Calculated properties

rutile stannic oxide in P4₂/mnm, Pt incorporated on the Sn sublattice, electrically neutral by r²SCAN => Pt displacement from the ideal lattice site 0.00 Å
alpha-gallium(III) nitride, Pt incorporated on the Ga sublattice, neutral defect with 3 unpaired electrons by r²SCAN => Pt displacement from the ideal lattice site 0.02 Å